DFT results

According to r2SCAN on r2SCAN+rVV10 geometries, a surface Hf atom (bonded to 6 O, and to O of the adsorbate; 0.8 Å below the adsorbate-free surface's top heavy atom; one of 2 alike) beside reacted H2O2 (split into HO2 (on Hf) and H (on O)) on pristine monoclinic HfO2(-111) (coverage 0.76 per nm²) (remark: other products may be lower) has a Bader charge of Hf (ground state) of 2.64 e, a Bader charge of Hf (with the core hole, counting its charge) of 2.79 e and a range of the initial-state Hf 4f7/2 shifts over the like atoms (highest less lowest) of 0.17 eV.